Computed values

[EAM (force field)] trigonal Co2CuW (P3m1): elastic constant C44 = 34.27 GPa, Poisson's ratio (Hill average) = 0.412, longitudinal speed of sound in a polycrystal = 3.687 km/s, transverse speed of sound in a polycrystal = 1.426 km/s, elastic Debye temperature = 203.7 K
[MACE-MPA-0 (machine-learned potential)] rhombohedral Co4MoTi (R-3m): shear modulus (Hill average) = 78.20 GPa, Young's modulus (Hill average) = 204.7 GPa, elastic constant C11 = 302.3 GPa, elastic constant C12 = 139.0 GPa, elastic constant C13 = 112.2 GPa, elastic constant C33 = 278.2 GPa
[r2SCAN+D3(BJ)] monoclinic Mo3S6Se2W (Cm): hole mass (harmonic mean over directions) = 0.777 m_e
[PBEsol+SOC] hexagonal GeSi (P63/mmc) (remark: doubtful: it includes the strain energy of another functional's geometry): energy relative to the Cm structure = 243.2 meV/atom
[r2SCAN] rhombohedral InN2Sc (R-3m): volume = 12 Å³ per atom
[r2SCAN] Ti4CoAlN2 (P-6m2), at 3 GPa: density of states within about 0.2 eV of the Fermi level = 0.716 states/eV per atom
[optB88-vdW] rhombohedral InN7Sc6 (R-3m): mean electron mass = 0.33 electron masses
[PBE] tetragonal CGe3 (P-4m2): density of states within about 0.2 eV of the Fermi level = 0.116 states/eV per atom, shear modulus (Hill average) = 62.58 GPa, Young's modulus (Hill average) = 153.1 GPa, elastic constant C11 = 168.0 GPa, elastic constant C12 = 48.37 GPa, elastic constant C13 = 56.84 GPa
[LDA] orthorhombic FeMnNi3Pd3 (Pmmm): calculated band gap = 0.0 eV
[MACE-MPA-0+D3(BJ) (machine-learned potential)] HfGeSi2O8 (I-4m2), +0.8% biaxial strain in the (001) plane: energy relative to the unstrained cell = 1.588 meV/atom, mean in-plane stress, positive in tension = 3.073 GPa
[r2SCAN] monoclinic Cd3O8Sc2Sn (Cm), +3% strain along the [001] axis, no transverse cell relaxation: hole mass (harmonic mean over directions) = 4.089 m_e, uniaxial stress, positive in tension = 5.471 GPa
[PBE] orthorhombic Mo3Te8W (Imm2): calculated smallest direct gap = 0.897 eV
[PBEsol] tetragonal HZO (I41/a): energy relative to the C2/m structure = -21.77 meV/atom
[HSE06@PBE] rhombohedral Cd5F5LiO3 (R3m): calculated band gap = 2.3 eV
[SevenNet-0 (machine-learned potential)] rhombohedral CuOSSb (R3m): lowest optical phonon at the zone centre (negative if imaginary) = 54.61 cm⁻¹
[r2SCAN] orthorhombic LiO4Ti3 (Cmmm), at 5 GPa: density of states within about 0.2 eV of the Fermi level = 0.412 states/eV per atom